First-principles data

Within PBEsol+SOC, BaSrCaRuO6 [I-4] (remark: doubtful: the cell and its end members may not have kept one structure) is found to have an enthalpy of mixing ΔH_mix from the I4/m end members Ba2CaRuO6 and Sr2CaRuO6 of 5.599 meV per atom.